Compound, Space group, System, Method, Result
Cd2Zn3S3Se2, "R3m, rhombohedral", -, MACE-MPA-0 (machine-learned potential), V/N 24.0 Å³/atom
Ag2Se, "Cmcm, orthorhombic", started as Cmcm, SevenNet-0 (machine-learned potential), bulk modulus B_0 23 GPa
InGa3N3Sb, P3m1, "+2% biaxial strain in the (0001) plane, other dimensions held", DFT-LDA, electronic DOS in a window of about ±0.2 eV centered on the Fermi energy 0.159 states/eV per atom
CeOS, "F-43m, cubic", -, CHGNet 0.3.0 (machine-learned potential), V/N 19.0 Å³/atom